DFT results

| Crystal | Symmetry | Theory | Average volume per atom [A^3/atom] |
|---|---|---|---|
| V4Pd5Pt3 intermetallic | C2, #5 | SOGGA | 13.8 |